Simulation summary

Calculations on CuPt-ordered GaAlAs2(10-11) surface with r2SCAN (remark: may be polar) yield a surface energy σ of 1.0 J m-2.
With r²SCAN+U, we obtain for orthorhombic Ca2FeAlO5 (space group Pmc21) a density ρ of 3.85 g cm⁻³ and an energy above the convex hull of competing phases of 21 meV/atom. Experimentally, Ca2FeAlO5 (brownmillerite, Ima2) has a density of 3.72 g/cm³.
With r2SCAN, we obtain for trigonal Sr2CdS3 (space group P-3m1) a ΔHf of -1.9 eV per atom.
With r2SCAN, we obtain for Ti4Al2Sb (space group P4/nmm) a density ρ of 5.03 g cm⁻³, an energy of cohesion of 4.55 eV per atom and a density of states at the Fermi energy of 0.682 per eV per atom.
Calculations on Y9Bi5O5 (space group P4/n) with r²SCAN+rVV10 yield a ΔHf of -2.3 eV per atom.
With r²SCAN+U, we obtain for triclinic Cs3TiMo2(SO4)6 (space group P-1) (remark: the magnetic order is undecided) a largest atomic magnetic moment of 1.80 μ_B, a magnetisation μ0M of 0.14 T and a FM stabilisation energy against the most favourable competing order of 0.0 meV per magnetic atom.
Calculations on AlCr3O6 (space group R3) with r2SCAN yield a largest atomic magnetic moment of 2.42 μ_B, a magnetisation μ0M of 0.37 T and a FM stabilisation energy against the most favourable competing order of -64.3 meV per magnetic atom.
Calculations on tetragonal RbCuZnS2 (space group I-4m2) with DD-r²SCANH with spin-orbit coupling yield an offset of the lowest direct gap above the band gap computed with DD-r²SCANH of 0.00 eV.